WC (space group P-6m2), unsupported 1.77-nm-thick nanosheet with (10-10) faces, made, 14 atomic layers, unlike faces with the top one C-terminated, in a competing spin state with moments of up to 0.2 μB that sum to 0.1 μB / r2SCAN (remark: magnetic here, unlike the bulk, perhaps spuriously; functionals differ widely on its moments) / E − E_ref per 14-atom cell (ref. = spin state with local moments up to 0.2 μB and a summed moment of 0.18 μB): -0.001 eV